At the PBEsol+DMFT level, Re substituting for Si in NiSi2 [Fm-3m] (1 in 32) shows a largest local d moment surviving at long times in the paramagnet of 0.037 μ_B and a maximum instantaneous local moment of a d shell of 0.978 μ_B.